Simulation summary

* La interstitial in a-W₃₉Si₂₃N₃₈, initially placed in the largest voids and relaxed, averaged over sites: r2SCAN (remark: a learned potential made the glass) QTAIM charge of La at the saddle point of the hop with the smallest migration barrier 1.67 e, volume of the Bader basin of La at the easiest hop's saddle 19.2 Å³, magnetic moment of La at the saddle point of the lowest-barrier hop 0 Bohr magnetons, shortest interatomic distance to La at the saddle point of the minimum-barrier jump 2.34 angstrom
* AlSc [Pm3̄m, no. 221], vacancy-mediated lanthanum diffusion, Sc-site substitutional–vacancy pair, vacancy also on the Sc site: r2SCAN Q_Bader(La), lowest-energy state 0.77 e, local magnetic moment on La in the most stable configuration 0 Bohr magnetons, defect relaxation volume in the ground state 5.2 Å³, closest La-Al contact in the lowest-energy structure 3.06 angstrom, closest La-Sc contact in the lowest-energy structure 3.33 angstrom
* Nb2N [P-31m], La migration by the vacancy mechanism, on Nb's site, paired with a vacancy of Nb: r2SCAN QTAIM (Bader) net atomic charge of La at the saddle point 1.14 e, magnetic moment of La at the transition state 0 Bohr magnetons, relaxation volume at the saddle point 9.2 Å³, minimum La-N distance at the transition state 2.39 angstrom, minimum La-Nb distance at the transition state 2.98 angstrom
* A-type La₂O₃, Zr_{La}–Hᵢ pair, 0 charge state, on the oxygen site with 4 lanthanum neighbors between 2.37 and 2.45 Å: r2SCAN Bader charge of one La atom 3.4 Å from the defect center 2.06 e, Bader charge of one O atom 3.5 Å from the defect center -1.42 e, Bader charge of one O atom 3.6 Å from the defect center -1.42 e, Bader charge of one La atom 4.3 Å from the defect center 2.08 e, Bader charge of one O atom 4.4 Å from the defect center -1.42 e, Bader charge of one La atom 4.4 Å from the defect center 2.09 e
* La interstitial in a-Zn₂SiO₄, charge q = +3, average of all cells: r2SCAN (remark: a learned potential made the glass) Bader charge of La at the start of migration 2.27 e, net spin moment at the initial site of the migration path 0.0 Bohr magnetons, d_min(La–X), X = any atom, migration initial state 2.36 angstrom, initial-state strain energy of the glass matrix for migration 3.88 eV
* TiSi₂ [Cmcm, no. 63], La_{Ti}: r2SCAN Bader charge on La 0.94 e, magnetic moment on the La atom 0 Bohr magnetons, defect relaxation volume 25.5 Å³, nearest La–Si separation 2.73 angstrom, nearest La–Ti separation 3.33 angstrom
* IrO2 [P42/mnm], La on Ir's site: r2SCAN Bader charge on La 2.17 e, magnetic moment on the La atom 0 Bohr magnetons, defect relaxation volume 15.5 Å³, nearest La–O separation 2.18 angstrom